Simulation summary

[DFT (r2SCAN)] monoclinic Ni2B (C2/m) (remark: metallic, and in good metals electrons carry most of the heat): carrier thermal conductivity at 300 K according to the Wiedemann–Franz law = 86 W/m·K, ratio of bulk modulus to shear modulus = 2.55, longitudinal wave velocity = 6.93 km s⁻¹, shear sound velocity = 3.51 km s⁻¹, mean sound speed = 3.94 km s⁻¹, θ_D = 569 K, theoretical minimum κ_L = 1.8 W/m·K